[TASK] an O vacancy with added NH near the interface of amorphous SiO2 on amorphous InGaZnO4, 3.3 Å into the amorphous InGaZnO4 from interface 1 (remark: one site in one model; a metastable level in HSE06; the glass itself may hold the carrier; the passivant doesn't stay bonded at the defect; includes a wider rearrangement of the stack; an unsure charge correction; the same calculation in HSE06 missed its lab check): trap energy ET − EV for the +4/+3 transition, with respect to the a-InGaZnO4 valence band = 0.77 eV, trap energy ET − EV for the +3/+2 transition, with respect to the a-InGaZnO4 valence band = 0.51 eV
[HSE06 hybrid DFT] O-deficient site (V_O) with 2 H added, close to the a-Al2O3/a-InGaZnO4 interface, 1.6 Å deep in a-InGaZnO4, measured from interface 2 (remark: one site in one model; one charge is only metastable; the passivant doesn't stay bonded at the defect; this method missed its lab check): trap energy ET − EV for the +2/+1 transition, with respect to the a-InGaZnO4 valence band = 4.58 eV